Compound, Case, Method, Elastic strain energy [meV atom⁻¹], avg. in-plane stress (+ = tension) [GPa]
gallium antimonide, +1% biaxial strain in the (110) plane, PET-MAD-S 1.6 (machine-learned potential), 1.870, 1.016
cubic aluminum phosphide, -1.5% biaxial strain in the (001) plane, GFN1-xTB (tight binding), 3.136, -1.609